Calculated properties

Crystal; Space group; Functional; Result
YIrZn4; No. 216; r2SCAN; ΔEf -0.5 eV/atom
Pd4Cu; No. 139; r2SCAN; "L* (CIELAB colour) 86; a* value 1; CIELAB b* 3; C* 3"
RbPoO2(OH); No. 2; r2SCAN; cell volume per atom 17 Å³ per atom
Sc5Co2Ir; No. 140; r2SCAN; "Sc-site μ_spin magnitude (incl. SOC) 0.14 Bohr magnetons; Co-site μ_spin magnitude (incl. SOC) 0.79 Bohr magnetons"
La2NiIr; P21/m; r2SCAN; "G-modulus 20.8 GPa; Young's modulus 56.8 GPa; Poisson's ratio σ 0.37; mass per unit volume 9.36 g/cm³; modulus of hydrostatic compression 70.1 GPa; universal anisotropy index (5G_V/GR + KV/KR − 6) 0.60"
VPd2Au5; Pbam; r2SCAN; ΔEf -0.2 eV/atom
Ba3Ni4Ge4; Immm; r2SCAN; density of states at the Fermi level 0.65 per eV per atom
CoFeCrO4; No. 76; r2SCAN+U; cell volume per atom 10 Å³ per atom
SrFePoO6; No. 5; r2SCAN+U; calculated energy gap 0.7 eV
Y3Ag; No. 62; r2SCAN; "zz component of the Ag electric-field-gradient tensor in its principal axis system 6.35 ×10²¹ V/m²; Ag quadrupolar asymmetry parameter ηQ 0.22"
Gd6MnSi2S14; No. 143; r2SCAN; "3p-projected electron count per S site in the occupied bands 4.7; band center ε_3p − E_VBM of occupied S states -2.91 eV"
SnN2Se2; C2/m; r2SCAN+rVV10; "B/G 1.55; longitudinal sound velocity 2.81 km s⁻¹; shear-wave speed cs 1.66 km s⁻¹; average speed of sound 1.83 km s⁻¹; Debye temperature (ΘD) 188 K; minimum lattice contribution to the thermal conductivity 0.40 W/m·K"
A15 V3Au; Pm-3n; r2SCAN; "reflectance at 450 nm 59 %; reflectance at 550 nm 62 %; reflectance at 633 nm 61 %; reflectance at 650 nm 61 %"
Cs2TaBr2Cl4; I4/mmm; r2SCAN+rVV10; "mh* (ab plane) 2.1 m_0; hole mass parallel to the c-axis 1.6 m_0"
K3Sc2TiTe6; No. 12; r2SCAN+rVV10; electron effective mass m* 2.70 m_0
TaFe4Pd; No. 216; r2SCAN; "L* (CIELAB colour) 82; a* value -3; CIELAB b* 6; C* 7"
Ba8PdPtAu2; No. 10; r2SCAN; ρ × λ (worst axis) 51.2 ×10⁻¹⁶ Ω m²
CaRh2Ga2; No. 129; r2SCAN; "average Bader volume per Ca atom 13.6 Å3; average Bader volume per Rh atom 22.6 Å3; average Bader volume per Ga atom 15.7 Å3"
Na5Sn2; No. 166; r2SCAN; ΔEf -0.2 eV/atom
Ba2Ce(CO3)3F; P21/m; r2SCAN+U; magnetic moment per atom 0.1 μB/atom
AuSn4As2; No. 2; r2SCAN+rVV10; ΔEf 0.0 eV/atom
AgMnCl3; No. 148; r2SCAN+U; electron effective mass m* 0.38 m_0
FrPt2S3; No. 166; r2SCAN+SOC; "spin splitting of the valence band 0.00 meV; valence-band spin-splitting constant 0.00 eV Å; conduction-electron spin splitting 0.00 meV; coefficient α of the linear-in-k spin splitting in the conduction band 0.00 eV Å"
Na3Li2Br3Cl2; No. 139; r2SCAN+SOC; "spin splitting of the valence band 0.00 meV; valence-band spin-splitting constant 0.00 eV Å; conduction-electron spin splitting 0.00 meV; coefficient α of the linear-in-k spin splitting in the conduction band 0.00 eV Å"